First-principles data

ZrNbSe4 (P2/m); vdW-DF; density of states within about 0.4 eV of the Fermi level 0.530 states/eV per atom
TaVIr6Al4 (I4/mmm); r2SCAN; density of states within about 0.4 eV of the Fermi level 0.351 states/eV per atom; highest zone-centre vibration of the computed cell 401.9 cm⁻¹; energy of mixing from TaIr3Al2 and VIr3Al2 in the P4/mmm structure -4.902 meV/atom
Y2InGaSe (Cm); r2SCAN+SOC; density of states within about 0.4 eV of the Fermi level 0.206 states/eV per atom; energy of mixing from Y2Ga2Se and Y2In2Se in the R-3m structure 12.71 meV/atom
CuBSe2 (C2/m); PBEsol; density of states within about 0.4 eV of the Fermi level 0.230 states/eV per atom; shear modulus (Hill average) 19.64 GPa; Young's modulus (Hill average) 49.92 GPa; Poisson's ratio (Hill average) 0.271; longitudinal speed of sound in a polycrystal 3.388 km/s; transverse speed of sound in a polycrystal 1.898 km/s
Na2ScMnSe4 (P2/m); r2SCAN; density of states within about 0.4 eV of the Fermi level 0.231 states/eV per atom; spin polarisation near the Fermi level 95.19 %; highest zone-centre vibration of the computed cell 263.0 cm⁻¹; largest spin moment on one atom 4.107 μB
MgHfNiPd (Cmm2); LDA (VWN); density of states within about 0.4 eV of the Fermi level 0.606 states/eV per atom
Hg4SiGe3Te4 (P3m1), -2.25% biaxial strain in the (0001) plane; r2SCAN; density of states within about 0.4 eV of the Fermi level 0.217 states/eV per atom; mean in-plane stress, positive in tension -0.666 GPa
Sn2Se3 (C2/m); r2SCAN+D3(BJ); density of states within about 0.4 eV of the Fermi level 0.389 states/eV per atom
TiCrIr6 (P4/mmm); PBEsol+SOC; density of states within about 0.4 eV of the Fermi level 0.778 states/eV per atom; largest spin moment on one atom 1.096 μB; largest orbital moment on one atom, in size 0.021 μB
ordered Ba2.5Ca1.5Cd (P1); PBEsol; density of states within about 0.4 eV of the Fermi level 1.229 states/eV per atom; shear modulus (Hill average) 8.13 GPa; Young's modulus (Hill average) 20.50 GPa; highest zone-centre vibration of the computed cell 128.6 cm⁻¹; energy of mixing from Ca4Cd and Ba4Cd in the I4/m structure 22.48 meV/atom; Poisson's ratio (Hill average) 0.260
Ba3MgO (Pm-3m); OFR2; density of states within about 0.4 eV of the Fermi level 0.928 states/eV per atom
Cu2ZnGeSe3Te (Cm); WC; density of states within about 0.4 eV of the Fermi level 0.152 states/eV per atom
La3LuCo4Si4 (I4mm); r2SCAN; density of states within about 0.4 eV of the Fermi level 0.486 states/eV per atom; highest zone-centre vibration of the computed cell 398.3 cm⁻¹
ordered PdAl0.75In1.25 (P-43m); HSE03; density of states within about 0.4 eV of the Fermi level 0.355 states/eV per atom
NbPd2Al (P4/mmm); HISS+SOC; density of states within about 0.4 eV of the Fermi level 0.447 states/eV per atom
Ru4NiPdAl4 (Amm2); r2SCAN+rVV10; density of states within about 0.4 eV of the Fermi level 0.966 states/eV per atom